First-principles data

Crystal; Symmetry; Theory; Result
triclinic C7H5LaO7S; P-1; r2SCAN+rVV10; "avg. Bader vol. (La) 17.9 Å^3; avg. Bader vol. (H) 4.9 Å^3; avg. Bader vol. (C) 9.8 Å^3; avg. Bader vol. (O) 15.8 Å^3; avg. Bader vol. (S) 5.2 Å^3"
tetragonal Al3TaTi4; P4/mmm; r²SCAN; "avg. Bader vol. (Ti) 12.6 Å^3; avg. Bader vol. (Ta) 24.4 Å^3; avg. Bader vol. (Al) 18.8 Å^3"